Calculated properties

CaSnGeO5 in C2/c
functional: r²SCAN
remark: elastically unstable
ρ: 5.03 g/cc

trigonal Y2La3 in P-3m1
functional: r²SCAN
ρ: 5.50 g/cc

tetragonal Al3Pt4MnY2 in P-4m2
functional: r²SCAN
ρ: 9.95 g/cc

orthorhombic AlCuSc3 in Cmcm
functional: r²SCAN
ρ: 3.78 g/cc